Calculated properties

According to MACE-MPA-0 (machine-learned potential), Zn4CoIr7 [C2] has a min. optical phonon freq. at Γ (imag. as negative) of 63.85 cm⁻¹. According to r²SCAN, TlHgSbBr6 [No. 149] has a min. optical phonon freq. at Γ (imag. as negative) of 12.90 cm⁻¹.